Relaxed structures from a DFT study of these cases:
- an O vacancy with added 2 H near the interface of orthorhombic Hf0.5Zr0.5O2(100) on amorphous SiO2
- an O vacancy near the interface of orthorhombic Hf0.5Zr0.5O2(100) on amorphous SiO2

They can include metastable forms and reference structures, such as a clean host or a free molecule. Learned potentials proposed many of the starting structures, and made any amorphous part.

A periodic cell (H2Hf25O173Si37Zr25), relaxed in r2SCAN:
262
Lattice="11.3069 0 0 0.0483 11.343 0 0 0 25.8547" pbc="T T T"
O 9.681 7.97 0.009
O 11.189 10.245 0.026
O 6.723 1.044 0.155
O 2.872 5.989 0.157
O 4.938 7.628 0.224
O 9.301 1.855 0.281
O 0.343 6.761 0.312
O 7.256 8.818 0.251
O 4.868 4.091 0.395
O 2.444 10.902 0.378
Zr 9.108 4.101 0.944
Zr 2.414 1.821 0.955
Hf 1.091 4.957 0.957
Hf 3.552 9.284 1.078
Zr 11.295 8.584 1.192
Zr 4.638 5.815 1.294
Zr 6.828 10.674 1.279
Hf 10.461 0.583 1.436
Hf 5.902 2.755 1.358
Hf 8.225 7.376 1.399
O 8.796 10.71 1.737
O 4.245 1.569 1.778
O 10.911 3.663 1.825
O 6.592 6.169 1.847
O 1.861 8.415 1.88
O 7.683 3.293 2.423
O 2.019 3.384 2.438
O 5.318 10.058 2.413
O 0.936 1.062 2.461
O 8.892 5.582 2.576
O 9.91 7.9 2.559
O 6.48 0.996 2.737
O 3.192 5.554 2.654
O 4.161 7.885 2.66
O 11.037 10.21 2.683
O 0.693 6.094 2.928
O 5.278 4.007 2.997
O 7.482 8.644 2.968
O 3.012 10.69 3.026
O 9.784 1.592 3.104
Zr 4.595 0.495 3.63
Zr 0.256 2.825 3.616
Zr 7.054 5.091 3.645
Zr 2.424 7.295 3.627
Zr 9.27 9.666 3.725
Hf 7.946 1.79 4.016
Hf 3.417 4.054 4.023
Hf 10.301 6.274 4.015
Hf 5.648 8.563 3.968
Hf 1.262 10.854 3.988
O 3.476 1.967 4.457
O 10.319 4.21 4.52
O 5.814 6.5 4.461
O 1.242 8.759 4.493
O 8.091 11.076 4.525
O 0.502 1.254 5.037
O 5.062 10.315 5.039
O 7.289 3.531 5.053
O 2.743 5.782 5.127
O 9.566 8.06 5.061
O 1.647 3.536 5.222
O 8.454 5.812 5.213
O 6.162 1.274 5.305
O 3.945 8.052 5.266
O 10.717 10.334 5.262
O 4.681 4.227 5.709
O 0.168 6.478 5.713
O 6.949 8.776 5.682
O 2.469 11.055 5.72
O 9.159 1.986 5.755
Zr 2.275 1.8 6.314
Zr 9.092 4.071 6.288
Zr 4.585 6.314 6.29
Zr 0.082 8.582 6.275
Zr 6.841 10.88 6.289
Hf 10.363 0.583 6.587
Hf 8.12 7.407 6.601
Hf 3.653 9.657 6.612
Hf 5.853 2.848 6.656
Hf 1.363 5.088 6.687
O 6.447 6.2 7.12
O 1.941 8.538 7.113
O 4.138 1.697 7.175
O 10.895 3.937 7.238
O 8.669 10.743 7.158
O 0.807 1.096 7.621
O 7.605 3.42 7.703
O 3.144 5.642 7.679
O 9.875 7.973 7.663
O 5.414 10.196 7.682
O 8.841 5.676 7.844
O 11.05 10.179 7.817
O 6.555 1.119 7.943
O 1.991 3.376 7.895
O 4.283 7.955 7.876
O 0.747 6.333 8.293
O 9.702 1.542 8.375
O 5.233 3.907 8.416
O 7.508 8.53 8.353
O 3.069 10.786 8.366
Zr 4.764 0.614 8.924
Zr 7.01 5.161 8.918
Zr 2.498 7.417 8.869
Zr 9.217 9.742 8.882
Zr 11.196 2.845 9.031
Hf 1.218 10.852 9.111
Hf 10.235 6.48 9.215
Hf 3.405 3.965 9.294
Hf 5.706 8.643 9.304
Hf 7.969 1.984 9.393
O 1.248 8.807 9.647
O 5.699 6.573 9.697
O 3.494 1.888 9.932
O 10.785 4.615 10.086
O 0.519 1.183 10.175
O 2.685 5.754 10.195
O 8.369 11.333 10.159
O 9.594 8.181 10.266
O 5.106 10.417 10.303
O 10.713 10.39 10.33
O 8.446 5.934 10.373
O 7.177 3.685 10.491
O 6.118 1.413 10.588
O 1.67 3.442 10.645
O 3.866 8.143 10.576
O 7.055 8.997 10.944
O 0.115 6.741 11.037
O 4.615 4.253 11.066
O 2.252 10.836 11.126
Zr 9.078 4.14 11.392
Zr 4.45 6.315 11.434
Zr 0.188 8.759 11.442
Hf 10.068 0.517 11.539
Zr 2.194 1.551 11.504
Hf 1.108 5.156 11.617
Zr 6.67 10.993 11.603
Hf 8.27 7.53 11.837
Hf 5.954 3.055 12.128
O 6.399 6.38 12.141
Hf 3.398 9.511 12.259
O 1.822 8.353 12.41
O 0.278 1.504 12.63
O 10.832 3.989 12.588
O 2.795 5.859 12.727
O 8.469 11.279 12.733
O 9.932 8.223 12.913
O 10.905 10.445 12.927
O 3.505 1.069 12.959
O 8.83 5.881 13.013
O 6.112 1.262 13.15
O 5.174 10.408 13.098
O 4.596 7.671 13.209
O 1.876 3.337 13.29
O 7.497 3.834 13.252
Si 0.287 2.876 13.451
O 7.282 8.322 13.498
O 4.557 3.51 13.599
Si 6.121 7.238 13.558
H 8.407 11.32 13.696
Si 4.792 0.527 13.791
O 0.692 5.96 13.836
Si 10.348 9.364 14.005
Si 7.87 5.186 14.13
H 11.251 6.525 14.063
Si 2.282 6.23 14.25
O 2.785 9.967 14.171
Si 3.166 3.579 14.364
O 6.541 6.05 14.62
O 0.332 8.826 14.8
O 11.058 2.703 14.914
O 2.853 4.987 15.104
O 2.512 7.522 15.146
Si 1.921 9.041 15.142
O 9.211 9.678 15.128
O 4.755 0.726 15.414
O 2.861 2.44 15.483
O 8.749 4.999 15.483
O 0.368 0.31 15.992
Si 11.072 1.781 16.234
Si 4.098 1.895 16.365
O 9.555 7.38 16.391
O 5.058 3.211 16.537
O 9.512 1.586 16.622
Si 9.235 8.967 16.619
Si 9.422 5.795 16.727
O 1.828 9.593 16.682
O 10.823 5.045 17.07
Si 0.581 10.507 17.155
O 7.501 3.122 17.31
O 0.548 2.642 17.352
O 7.814 9.146 17.424
O 10.485 9.685 17.382
Si 6.04 3.626 17.752
O 3.668 1.449 17.869
Si 8.689 2.207 17.867
Si 11.091 3.837 18.139
O 8.637 5.634 18.11
O 6.1 5.2 18.156
O 0.899 11.326 18.514
O 8.045 0.985 18.688
O 9.726 3.137 18.708
Si 7.082 8.932 18.896
O 5.567 2.78 19.044
Si 7.342 5.841 19.02
O 5.464 9.064 19.167
Si 4.256 1.879 19.339
O 7.328 7.409 19.333
O 0.681 4.343 19.35
O 1.292 6.916 19.695
O 7.785 9.99 19.892
Si 8.441 0.093 19.972
Si 0.315 10.956 19.979
O 10.067 11.275 20.032
O 4.716 0.553 20.115
O 0.536 9.377 20.09
O 3.298 2.68 20.39
O 7.481 5.065 20.422
Si 1.176 5.452 20.385
O 3.081 8.76 20.41
Si 1.551 8.25 20.585
Si 4.692 8.806 20.599
O 2.643 5.114 20.939
O 0.965 0.447 21.15
O 5.09 4.369 21.212
O 7.998 0.896 21.273
O 5.184 7.452 21.343
Si 3.577 3.916 21.442
Si 4.692 0.177 21.697
Si 6.593 4.625 21.7
O 0.182 5.535 21.662
O 5.088 9.954 21.677
O 1.081 7.946 22.11
O 3.259 0.417 22.341
O 7.236 3.267 22.271
Si 7.24 1.671 22.435
O 5.741 1.079 22.53
Si 1.691 0.653 22.566
O 6.511 5.786 22.828
Si 0.457 6.624 22.839
Si 5.46 7.024 22.889
O 3.383 3.666 23.035
O 1.398 2.134 23.15
O 4.088 6.663 23.645
O 10.402 6.768 23.686
O 6.157 8.227 23.743
O 1.24 10.913 23.672
O 8.084 1.385 23.787
O 1.619 6.194 23.857
Si 2.512 2.842 24.137
Si 2.828 6.932 24.668
O 3.307 1.713 24.958
O 2.659 8.462 25.16
Si 7.921 1.883 25.29
Si 10.19 6.427 25.274
Si 5.871 8.663 25.257
Si 1.141 11.081 25.263
O 1.872 3.57 25.49
O 10.684 4.779 25.522
O 7.431 3.387 25.639
O 5.201 10.088 25.643
O 0.588 1.206 25.783
O 8.637 5.88 25.81

A periodic cell (H2Hf25O173Si37Zr25), relaxed in r2SCAN:
262
Lattice="11.3069 0 0 0.0483 11.343 0 0 0 25.8547" pbc="T T T"
O 11.183 10.254 0.019
O 6.719 1.052 0.149
O 2.86 5.997 0.16
O 4.928 7.641 0.223
O 7.251 8.827 0.243
O 9.3 1.864 0.273
O 0.333 6.768 0.301
O 4.869 4.106 0.379
O 2.439 10.912 0.369
Zr 2.41 1.831 0.948
Zr 9.103 4.107 0.933
Hf 1.08 4.965 0.948
Hf 3.548 9.298 1.075
Zr 11.292 8.592 1.181
Hf 5.898 2.767 1.343
Zr 4.635 5.824 1.288
Zr 6.828 10.682 1.272
Hf 10.46 0.594 1.428
Hf 8.222 7.388 1.389
O 8.795 10.722 1.726
O 4.243 1.583 1.766
O 10.906 3.673 1.814
O 6.588 6.185 1.838
O 1.857 8.428 1.871
O 0.937 1.073 2.447
O 7.678 3.306 2.407
O 2.016 3.398 2.429
O 5.315 10.071 2.403
O 9.907 7.912 2.547
O 8.889 5.594 2.567
O 6.478 1.008 2.727
O 3.195 5.569 2.652
O 4.155 7.902 2.657
O 11.036 10.221 2.677
O 0.692 6.107 2.913
O 5.277 4.023 2.981
O 7.481 8.663 2.955
O 3.012 10.704 3.011
O 9.783 1.607 3.09
Zr 4.595 0.508 3.621
Zr 0.256 2.837 3.608
Zr 7.052 5.107 3.635
Zr 2.421 7.31 3.621
Zr 9.27 9.679 3.717
Hf 7.944 1.807 4.002
Hf 3.417 4.069 4.016
Hf 10.301 6.289 4.003
Hf 5.646 8.581 3.959
Hf 1.263 10.866 3.978
O 3.482 1.983 4.447
O 10.325 4.227 4.506
O 5.817 6.519 4.451
O 1.246 8.774 4.484
O 8.098 11.095 4.513
O 0.504 1.265 5.014
O 7.289 3.548 5.036
O 9.568 8.075 5.045
O 5.066 10.333 5.031
O 2.744 5.8 5.12
O 1.654 3.549 5.221
O 8.457 5.827 5.205
O 6.166 1.292 5.295
O 3.948 8.073 5.262
O 10.726 10.343 5.261
O 9.163 2.009 5.734
O 4.684 4.248 5.695
O 0.177 6.498 5.698
O 6.956 8.8 5.665
O 2.481 11.074 5.704
Zr 2.288 1.809 6.306
Zr 9.094 4.086 6.273
Zr 4.589 6.335 6.277
Zr 0.086 8.596 6.272
Zr 6.851 10.898 6.28
Hf 10.359 0.601 6.572
Hf 5.85 2.866 6.645
Hf 8.125 7.433 6.587
Hf 3.66 9.683 6.61
Hf 1.367 5.108 6.676
O 6.447 6.229 7.107
O 1.946 8.57 7.108
O 8.677 10.764 7.14
O 4.139 1.726 7.18
O 10.901 3.979 7.221
O 0.809 1.104 7.579
O 9.883 7.981 7.637
O 7.606 3.452 7.685
O 3.151 5.66 7.67
O 5.423 10.221 7.679
O 8.834 5.695 7.839
O 11.036 10.205 7.842
O 6.553 1.151 7.928
O 1.982 3.397 7.909
O 4.291 7.98 7.869
O 9.714 1.608 8.339
O 0.759 6.362 8.281
O 7.516 8.555 8.335
O 5.241 3.946 8.4
O 3.073 10.814 8.368
Zr 7 5.2 8.904
Zr 2.517 7.434 8.853
Zr 9.215 9.765 8.891
Zr 4.794 0.62 8.951
Zr 11.231 2.86 9.001
Hf 1.22 10.873 9.106
Hf 10.238 6.484 9.184
Hf 3.42 3.989 9.289
Hf 5.715 8.69 9.303
Hf 7.955 2.013 9.358
O 1.253 8.82 9.63
O 5.704 6.607 9.692
O 3.536 1.922 9.941
O 8.311 0.029 10.02
O 0.614 1.229 10.102
O 10.803 4.624 10.064
O 2.696 5.779 10.19
O 9.617 8.183 10.225
O 5.123 10.435 10.311
O 7.189 3.715 10.449
O 8.456 5.946 10.377
O 10.715 10.425 10.422
O 6.147 1.436 10.595
O 3.869 8.171 10.577
O 1.703 3.472 10.651
O 7.085 9.014 10.912
O 0.116 6.749 11.028
O 4.644 4.286 11.056
O 2.248 10.84 11.138
Zr 9.081 4.151 11.379
Zr 4.465 6.339 11.426
Zr 0.229 8.737 11.402
Hf 9.897 0.582 11.528
Zr 2.216 1.572 11.475
Hf 1.118 5.164 11.607
Zr 6.775 11.015 11.682
Hf 8.271 7.573 11.807
Hf 5.991 3.069 12.102
O 6.417 6.412 12.135
Hf 3.422 9.541 12.255
O 1.836 8.365 12.406
O 0.256 1.501 12.583
O 10.831 3.992 12.583
O 8.542 11.167 12.6
O 2.807 5.864 12.718
O 9.902 8.445 12.821
O 3.495 1.055 12.966
O 8.888 5.986 13.059
O 5.174 10.422 13.119
O 6.122 1.292 13.151
O 7.532 3.915 13.207
O 4.602 7.693 13.205
O 11.008 10.569 13.201
O 1.879 3.316 13.28
Si 0.288 2.864 13.426
Si 6.135 7.276 13.547
O 7.283 8.368 13.47
O 4.563 3.498 13.577
H 0.439 11.037 13.624
Si 4.808 0.552 13.789
O 0.718 5.951 13.8
Si 7.9 5.246 14.123
Si 10.292 9.341 14.099
Si 2.301 6.214 14.242
H 11.213 6.304 14.175
O 2.681 9.983 14.167
Si 3.178 3.56 14.349
O 6.565 6.099 14.617
O 0.292 8.742 14.825
O 11.07 2.661 14.892
O 2.869 4.97 15.092
O 2.521 7.505 15.144
Si 1.891 9.002 15.15
O 9.165 9.602 15.207
O 4.762 0.735 15.414
O 2.867 2.436 15.482
O 8.742 5.003 15.495
O 0.348 0.268 15.974
Si 11.062 1.754 16.22
Si 4.104 1.895 16.369
O 9.567 7.342 16.475
O 9.508 1.568 16.61
O 5.058 3.212 16.558
Si 9.222 8.92 16.697
O 1.799 9.557 16.689
Si 9.411 5.753 16.77
O 10.811 4.99 17.082
Si 0.565 10.485 17.169
O 0.55 2.603 17.34
O 7.505 3.098 17.331
O 10.475 9.667 17.424
O 7.806 9.103 17.492
Si 6.046 3.605 17.776
O 3.667 1.438 17.87
Si 8.686 2.163 17.866
Si 11.09 3.782 18.148
O 6.106 5.175 18.2
O 8.639 5.583 18.156
O 0.876 11.334 18.508
O 8.051 0.924 18.669
O 9.733 3.073 18.722
Si 7.075 8.894 18.957
O 5.577 2.743 19.059
Si 7.348 5.806 19.07
O 5.456 9.02 19.191
Si 4.255 1.855 19.344
O 0.679 4.296 19.358
O 7.34 7.374 19.394
O 1.252 6.883 19.682
O 7.761 9.97 19.948
Si 8.431 0.069 19.984
Si 0.307 10.944 19.978
O 4.701 0.524 20.119
O 0.547 9.366 20.057
O 10.056 11.235 20.059
O 3.299 2.667 20.389
Si 1.163 5.421 20.381
O 3.066 8.703 20.4
O 7.493 5.027 20.468
Si 1.529 8.218 20.567
Si 4.67 8.765 20.613
O 2.64 5.106 20.921
O 0.966 0.436 21.141
O 5.086 4.363 21.211
O 7.996 0.924 21.254
Si 3.573 3.91 21.434
O 5.175 7.418 21.357
Si 4.677 0.148 21.702
Si 6.581 4.604 21.734
O 0.18 5.502 21.667
O 5.043 9.919 21.689
O 1.047 7.931 22.088
O 3.251 0.419 22.346
O 7.197 3.244 22.322
Si 7.232 1.646 22.445
O 5.746 1.026 22.535
Si 1.682 0.653 22.561
Si 0.442 6.609 22.832
O 6.497 5.766 22.858
Si 5.451 7.009 22.906
O 3.372 3.668 23.027
O 1.387 2.136 23.139
O 4.076 6.659 23.658
O 10.385 6.761 23.673
O 6.15 8.22 23.743
O 1.227 10.915 23.665
O 8.088 1.353 23.788
O 1.607 6.201 23.853
Si 2.501 2.846 24.129
Si 2.813 6.939 24.671
O 3.299 1.718 24.948
O 2.646 8.47 25.155
Si 7.921 1.883 25.282
Si 10.179 6.433 25.265
Si 5.863 8.671 25.254
Si 1.135 11.088 25.256
O 1.864 3.577 25.48
O 10.677 4.786 25.511
O 7.431 3.389 25.619
O 5.195 10.098 25.633
O 0.583 1.214 25.771
O 8.629 5.888 25.803
O 9.675 7.979 25.85

A periodic cell (H2Hf25O173Si37Zr25), relaxed in r2SCAN:
262
Lattice="11.3069 0 0 0.0483 11.343 0 0 0 25.8547" pbc="T T T"
O 11.186 10.268 0.015
O 6.726 1.06 0.156
O 2.867 6.002 0.175
O 4.938 7.644 0.222
O 7.26 8.831 0.239
O 9.305 1.876 0.284
O 0.336 6.769 0.306
O 4.872 4.105 0.397
O 2.445 10.916 0.36
Zr 2.425 1.836 0.942
Zr 9.109 4.112 0.94
Hf 1.086 4.963 0.94
Hf 3.555 9.3 1.063
Zr 11.299 8.601 1.168
Zr 4.647 5.832 1.292
Zr 6.837 10.685 1.266
Hf 10.471 0.604 1.427
Hf 5.911 2.771 1.357
Hf 8.231 7.391 1.384
O 8.803 10.729 1.726
O 4.258 1.581 1.765
O 10.914 3.675 1.819
O 6.601 6.184 1.841
O 1.86 8.438 1.871
O 0.951 1.076 2.437
O 7.694 3.311 2.425
O 2.027 3.407 2.431
O 5.332 10.078 2.403
O 9.919 7.915 2.536
O 8.901 5.598 2.569
O 4.164 7.911 2.647
O 6.496 1.014 2.741
O 3.226 5.572 2.671
O 11.041 10.225 2.671
O 0.708 6.105 2.916
O 7.491 8.669 2.95
O 5.294 4.014 3.001
O 3.031 10.704 2.995
O 9.795 1.612 3.102
Zr 4.611 0.513 3.62
Zr 0.27 2.845 3.605
Zr 7.061 5.112 3.643
Zr 2.432 7.312 3.613
Zr 9.27 9.68 3.705
Hf 7.959 1.816 4.02
Hf 3.432 4.07 4.028
Hf 10.313 6.294 3.997
Hf 5.653 8.588 3.956
Hf 1.287 10.853 3.953
O 3.491 1.983 4.441
O 5.825 6.529 4.448
O 10.345 4.234 4.524
O 1.255 8.769 4.481
O 8.133 11.111 4.53
O 0.516 1.253 4.985
O 9.576 8.078 5.035
O 5.076 10.341 5.03
O 7.308 3.558 5.065
O 2.745 5.805 5.127
O 1.666 3.542 5.244
O 8.468 5.835 5.198
O 6.186 1.302 5.315
O 3.953 8.08 5.252
O 10.746 10.328 5.25
O 4.694 4.255 5.704
O 0.178 6.503 5.704
O 6.968 8.818 5.654
O 2.495 11.078 5.684
O 9.191 2.024 5.772
Zr 2.301 1.796 6.302
Zr 9.104 4.112 6.289
Zr 4.588 6.346 6.284
Zr 0.094 8.588 6.28
Zr 6.859 10.907 6.294
Hf 10.397 0.577 6.495
Hf 8.129 7.442 6.576
Hf 3.669 9.686 6.604
Hf 5.867 2.882 6.668
Hf 1.378 5.124 6.678
O 6.453 6.232 7.09
O 1.944 8.591 7.104
O 4.138 1.752 7.178
O 8.68 10.805 7.152
O 10.9 3.981 7.263
O 0.811 1.104 7.544
O 9.877 8.004 7.633
O 7.644 3.449 7.733
O 3.153 5.674 7.676
O 5.419 10.239 7.684
O 8.836 5.714 7.835
O 4.287 7.992 7.855
O 11.008 10.242 7.855
O 6.534 1.169 7.954
O 1.977 3.426 7.957
O 0.756 6.368 8.276
O 7.504 8.566 8.307
O 9.748 1.627 8.358
O 5.25 3.959 8.411
O 3.068 10.836 8.351
Zr 6.999 5.251 8.914
Zr 2.513 7.451 8.871
Zr 9.18 9.75 8.9
Zr 4.76 0.641 8.961
H 10.034 0.979 9.017
Zr 0.098 3.016 9.072
Hf 1.226 10.882 9.108
Hf 10.24 6.504 9.202
Hf 3.443 4.033 9.346
Hf 5.698 8.716 9.308
Hf 7.824 2.065 9.45
O 1.228 8.846 9.608
O 5.703 6.639 9.674
O 8.331 0.107 10.015
O 3.505 1.951 9.951
O 0.601 1.272 10.059
O 10.736 4.663 10.088
O 2.702 5.821 10.203
O 9.619 8.206 10.221
O 5.103 10.466 10.327
O 8.442 5.98 10.374
O 10.685 10.478 10.432
O 7.147 3.78 10.472
O 3.867 8.215 10.543
O 6.095 1.477 10.59
O 1.656 3.517 10.668
O 7.117 9.07 10.854
O 0.133 6.8 10.993
O 4.634 4.312 11.071
O 2.196 10.863 11.12
Zr 4.435 6.393 11.441
Zr 0.23 8.781 11.414
Zr 2.183 1.591 11.494
Zr 9.029 4.183 11.461
Hf 9.845 0.595 11.606
Zr 6.757 11.037 11.7
Hf 1.088 5.267 11.75
Hf 8.269 7.604 11.805
Hf 5.971 3.098 12.145
O 6.39 6.471 12.125
Hf 3.42 9.592 12.283
O 1.857 8.382 12.358
O 0.229 1.495 12.58
O 10.79 3.954 12.576
O 8.509 11.109 12.632
O 2.908 5.84 12.744
O 9.901 8.453 12.806
O 3.482 0.967 12.942
O 8.829 6 13.03
O 5.213 10.426 13.138
O 6.111 1.306 13.152
O 4.598 7.8 13.162
O 10.987 10.567 13.222
O 1.873 3.238 13.281
O 7.474 3.965 13.254
Si 0.266 2.858 13.439
O 7.278 8.432 13.43
Si 6.116 7.355 13.527
O 4.525 3.435 13.593
O 0.714 5.881 13.696
H 0.415 11.025 13.659
Si 4.81 0.551 13.797
Si 7.861 5.309 14.144
Si 10.293 9.306 14.112
Si 2.202 6.141 14.231
O 2.689 9.951 14.179
Si 3.142 3.528 14.374
O 6.536 6.192 14.614
O 0.301 8.751 14.831
O 11.054 2.625 14.902
O 2.817 4.921 15.112
O 2.512 7.45 15.109
Si 1.9 8.943 15.15
O 9.165 9.576 15.217
O 4.771 0.726 15.419
O 2.854 2.389 15.5
O 8.692 5.046 15.508
O 0.381 0.248 15.983
Si 11.071 1.722 16.234
Si 4.106 1.878 16.38
O 9.586 7.347 16.518
O 9.519 1.514 16.633
O 5.053 3.202 16.559
Si 9.24 8.919 16.717
O 1.824 9.51 16.691
Si 9.432 5.757 16.764
O 10.81 4.954 17.061
Si 0.602 10.455 17.167
O 7.51 3.073 17.306
O 0.549 2.575 17.356
O 10.496 9.669 17.433
O 7.823 9.117 17.51
Si 6.059 3.596 17.763
O 3.689 1.416 17.883
Si 8.683 2.139 17.866
Si 11.081 3.765 18.144
O 6.133 5.166 18.182
O 8.671 5.572 18.164
O 0.937 11.288 18.513
O 8.021 0.923 18.686
O 9.725 3.054 18.721
Si 7.092 8.892 18.969
O 5.59 2.748 19.058
Si 7.37 5.798 19.059
O 5.472 9.026 19.204
Si 4.279 1.849 19.349
O 0.663 4.292 19.356
O 7.346 7.365 19.391
O 1.242 6.882 19.686
Si 8.443 0.065 19.986
O 7.784 9.958 19.971
Si 0.321 10.939 19.971
O 10.073 11.261 20.008
O 4.737 0.527 20.133
O 0.527 9.359 20.108
O 3.313 2.657 20.389
Si 1.158 5.414 20.374
O 3.067 8.702 20.385
O 7.501 5.02 20.462
Si 1.532 8.212 20.573
Si 4.669 8.763 20.613
O 2.639 5.098 20.907
O 0.967 0.444 21.137
O 5.088 4.371 21.204
O 8.03 0.906 21.276
Si 3.577 3.908 21.423
O 5.167 7.413 21.36
Si 4.689 0.144 21.712
Si 6.586 4.599 21.724
O 0.19 5.489 21.673
O 5.029 9.91 21.701
O 1.088 7.908 22.104
O 3.26 0.434 22.343
O 7.192 3.234 22.311
Si 7.247 1.637 22.448
Si 1.689 0.66 22.552
O 5.768 1.001 22.554
Si 0.46 6.592 22.837
O 6.502 5.759 22.853
Si 5.456 7 22.904
O 3.379 3.671 23.02
O 1.393 2.14 23.138
O 4.085 6.65 23.668
O 10.4 6.757 23.673
O 6.159 8.213 23.741
O 1.236 10.921 23.66
O 8.104 1.368 23.797
O 1.614 6.178 23.871
Si 2.51 2.85 24.122
Si 2.82 6.931 24.675
O 3.308 1.724 24.945
O 2.65 8.464 25.156
Si 5.873 8.671 25.247
Si 1.14 11.1 25.248
Si 7.928 1.893 25.289
Si 10.187 6.434 25.262
O 1.876 3.582 25.477
O 10.682 4.785 25.514
O 7.435 3.398 25.634
O 5.204 10.099 25.628
O 0.591 1.226 25.769
O 8.637 5.891 25.803
O 9.682 7.983 25.841
